DFT results

the dissociation of adsorbed RuCl2(CO)3 into adsorbed RuCl(CO)3 and adsorbed Cl on the Al-terminated (100) surface of RuAl precovered with 3.7 Cl per nm² (periodic surface cell of 1.07 square nanometres) was studied in RPBE//rev-vdW-DF2 (remark: the barrier may be too high, as the path starts above the reactants' lowest state; the search may have missed a lower arrangement of the layer), where its barrier height from the adsorbed reactant to the transition state equals 1.01 eV and its TS energy vs. gas-phase reactant equals -1.24 eV.
Within RPBE, diffusion of Be along the fcc Rh Σ5 (210)[001] symmetric tilt GB (remark: the same calculation in r2SCAN missed its lab check) is found to have an E(substitutional Be) − E(most stable Be state there) of 0.61 eV and a relative stability of the Be interstitial/interstitialcy (energy above the lowest-energy Be state there) of 0.00 eV.
Within r2SCAN on HSE06 geometries, a substitutional O impurity at the N site paired with a B-site vacancy (O<sub>N</sub>–V<sub>B</sub>) in hexagonal boron nitride (at the measured lattice, charge -1, spin 1/2, about C2v symmetry, nucleus: N with 3 B at 1.44 to 1.49 Å, 2.47 Å from the atom with the most spin, mean of 2 alike) (remark: in a test radical the isotropic part was over 25% off the all-electron value) is found to have a ¹⁴N isotropic hyperfine coupling constant of 9.23 MHz and a ¹⁴N anisotropic hyperfine constant b (A∥ = a + 2b) of 1.41 MHz.
A substitutional N impurity at the O site paired with an Y-site vacancy (N<sub>O</sub>–V<sub>Y</sub>) in cubic yttrium(III) oxide [Ia-3] (charge +1, C1 symmetry, local vibrational mode: the 2nd highest of 3 found about its light atoms, an asymmetric O-N-O stretch) was studied in r²SCAN (remark: its lab check passed, but had no case like this; the defect has a further local mode, which wasn't calculated), where its isotopic shift in harmonic frequency on replacing the defect's ¹⁴N with ¹⁵N equals -16.6 cm-1.
Within rev-vdW-DF2, cyclo[C(CH<sub>2</sub>CH<sub>3</sub>)(O)CHCCHCH]* + O* → cyclo[C(CH<sub>2</sub>CH<sub>3</sub>)(O)CHCCCH]* + OH* on Ir(100) is found to have a C-H separation at the saddle point for the dissociating bond of 1.39 Å, a H–O distance in the transition state, forming bond of 1.43 Å, a ν<sub>imag</sub> of the transition state (magnitude, slab frozen) of 1586 cm-1, a q<sub>Bader</sub>(ads) at the TS of -1.47 e and a ZPE correction to the forward barrier of -0.14 eV.
the gas-phase reaction Al(C<sub>2</sub>H<sub>5</sub>)(OH)<sub>2</sub> + H<sub>2</sub>O → Al(OH)<sub>3</sub> + C<sub>2</sub>H<sub>6</sub> was studied in r2SCAN-D4//ωB97X-D3(BJ) (remark: the same calculation in ωB97M-V missed its lab check on activation energies), where its activation enthalpy ΔH‡ at 298 K for the singlet pathway from isolated reactants equals -25.0 kJ mol⁻¹.
F migration by the interstitial mechanism in Ti2AlC [P63/mmc] was studied in r2SCAN+rVV10 on rescaled r2SCAN geometries (remark: not checked against measurements), where its E<sub>m</sub> (3D diffusion, without ZPE) equals 5.26 eV and its 3D diffusion barrier with r2SCAN zero-point correction equals 5.27 eV.
Si_3≡Si• with added SH near the interface of Al<sub>2</sub>O<sub>3</sub> on Si(001) (0.9 Å beneath the top (001) surface of Si in contact with Al<sub>2</sub>O<sub>3</sub>, interface 1) was studied in HSE06 (remark: one site in one model; the site was built around H, so may be tight; a lower structure may be missing; the passivant also bonds to other atoms; not checked against measurements), where its passivation reaction energy (negative if exothermic) exchanging atoms with orthorhombic S8 and H2 molecules (Fermi level at mid-gap of Si) equals -0.35 eV and its reaction energy ΔE of defect + H<sub>2</sub>S → passivated defect + 1/2 H<sub>2</sub> (Fermi level at Si midgap, negative when exothermic) equals 0.08 eV.
An N atom (in C3H10AlN2O; bonded to 2 H and N; accepting 2 H bonds from N) of the adsorbed product of the step N-AlMe(OiPr)* + N2H4 → N-Al(OiPr)(NHNH2)* + CH4 (earlier: AlMe2(OiPr) monomer binds at N-H and loses Me as CH4) on AlN(10-10) surface with every topmost Al capped by one NH<sub>2</sub> and every topmost N by one H (adsorbed at an areal density of 1.08/nm²) was studied in HSE06 ΔSCF on r2SCAN+rVV10 geometries (remark: not checked against measurements; the product may have lower forms), where its N 1s binding energy shift relative to N bonded to 2 H and N in gas-phase N<sub>2</sub>H<sub>4</sub> equals -1.55 eV.
Within r²SCAN, an O atom (bonded to 2 Ga and 1 Zn; 2.48 Å from the defect) at interstitial H (charge -1; as H on metal; nearest metals Ga at 1.7 Å, In at 2.2 Å, Ga at 2.8 Å, Zn at 2.9 Å and In at 3.0 Å) in amorphous In-Ga-Zn oxide (In:Ga:Zn = 2:3:1) (remark: such values missed their lab check; a learned potential made the glass; usually not the lowest form at this charge; includes a lasting rearrangement of the glass) is found to have a ¹⁷O QCC (C_Q) of 5.05 MHz and an electric-field-gradient (EFG) asymmetry η of 0.64.
An O atom (bonded to 1 In and 2 Ga; 3.96 Å from the defect) at an O vacancy (charge +2; the missing O was bonded to 3 Ga; nearest metals Ga at 2.2 Å, Ga at 2.6 Å, Ga at 2.6 Å, Ga at 3.1 Å and Ga at 3.2 Å) in amorphous In-Ga-O with In:Ga = 1:2 was studied in LAK on r2SCAN geometries (remark: such values missed their lab check; a learned potential made the glass; includes a lasting rearrangement of the glass), where its ¹⁷O QCC (C_Q) equals 4.66 MHz.
the reaction Hf(N(CH3)2)2Cp(NH)* + H* → Hf(N(CH3)2)Cp(NH)* + HN(CH3)2* on Hf/N-terminated HfN(100) was studied in rev-vdW-DF2 (remark: the barrier may be far too high, as the path may not begin at the reactant's lowest pose), where its Hf-N separation at the saddle point for the dissociating bond equals 3.52 Å, its N–H distance in the transition state, forming bond equals 1.41 Å, its ν<sub>imag</sub> of the transition state (magnitude, slab frozen) equals 630 cm-1, its q<sub>Bader</sub>(ads) at the TS equals -0.75 e and its ZPE correction to the forward barrier equals 0.00 eV.
Bi substituted at the W position in non-crystalline W<sub>39</sub>Si<sub>23</sub>N<sub>38</sub> (averaged over sites) was studied in RPBE on r2SCAN geometries (remark: not checked against measurements; a learned potential made the glass; some hops differ from the host atom's; only 2 sites gave a value; sites were chosen for an easy hop of the host's atom), where its solute–vacancy binding energy for an adjacent W vacancy (positive = attraction) equals 1.73 eV and its vacancy-mechanism activation energy referenced to W self-diffusion, ΔE<sub>m</sub> − E<sub>b</sub> with E<sub>b</sub> positive for attraction equals -1.51 eV.
Within r2SCAN on r2SCAN+rVV10 geometries, a surface Cu atom (bonded to 8 Cu, and to N of the adsorbate; 0.2 Å above the adsorbate-free surface's top heavy atom; one of 2 alike) beside intact adsorbed SiMe2(NMe2)2 on bare Cu(100) (coverage 0.99 per nm²) is found to have a ground-state Bader charge of Cu of 0.14 e and a Bader charge on Cu in the core-hole state, including the charge of the hole of 0.62 e.
A substitutional Bi impurity at the Mg site (Bi<sub>Mg</sub>) in rock-salt magnesia (defect charge +3, concentration 1e20 cm⁻³, carrier-phonon scattering not included) was studied in r2SCAN + T-matrix and Boltzmann transport (remark: this method missed its lab check on dopants that give free carriers; the defect's scattering is probably a little low), where its mean defect scattering rate of 2 THz phonons equals 8.2 ns⁻¹, its mean defect scattering rate of 3 THz phonons equals 120 ns⁻¹, its mean defect scattering rate of 4 THz phonons equals 490 ns⁻¹, its mean defect scattering rate of 6 THz phonons equals 120 ns⁻¹, its mean defect scattering rate of 8 THz phonons equals 150 ns⁻¹ and its mean defect scattering rate of 12 THz phonons equals 240 ns⁻¹.
An ordered alloy formed by replacing 1 out of every 16 Ge atoms with Al in germanium [Fd-3m] (charge-neutral Ge<sub>15</sub>Al cell with F-43m symmetry, sheared on the (111) plane in the [11-2] direction, remaining stresses relaxed to zero) was studied in r²SCAN, where its energy increase ΔE relative to the unsheared crystal at 1.4% shear strain equals 0.5 meV per atom, its energy increase ΔE relative to the unsheared crystal at 3.5% shear strain equals 3.0 meV per atom, its energy increase ΔE relative to the unsheared crystal at 7% shear strain equals 11.9 meV per atom, its energy increase ΔE relative to the unsheared crystal at 10.5% shear strain equals 26.4 meV per atom, its energy increase ΔE relative to the unsheared crystal at 14% shear strain equals 46.1 meV per atom and its energy increase ΔE relative to the unsheared crystal at 17.5% shear strain equals 70.5 meV per atom.